Calculated properties

* BaPBr in Cc: DFT-r2SCAN (remark: doubtful) reciprocal of the direction-averaged inverse hole effective mass 1.155 m_0